DFT results

formula & symmetry & system & functional & remark & result & experiment \\
\hline
hexagonal Cl$_3$La & - & - & PBE & doubtful: it includes the strain energy of another functional's geometry & formation energy per atom -2.45 eV/atom & formation enthalpy -1104 kJ/mol \\
zinc-blende AlP & - & - & PBE & - & low-frequency dielectric constant 10.4 & static permittivity 9.8 (zincblende, 298 K) \\
CoFeRuSi & No. 216 & - & LDA & - & elastic stiffness coefficient c$_{12}$ 219.1 GPa; elastic stiffness coefficient c$_{44}$ 126.9 GPa; highest spin magnetic moment among all atomic sites 2.627 μ_B; Poisson's ratio from the Hill-averaged bulk and shear moduli 0.330; longitudinal acoustic velocity (polycrystalline average) 6.755 km s⁻¹; polycrystalline shear wave velocity 3.400 km s⁻¹ & - \\
Bi$_3$Sr(111) & No. 221 & film thickness 8.6 Å & vdW-DF-cx & - & density of states within about 0.2 eV of the Fermi energy 0.610 states/eV per atom & - \\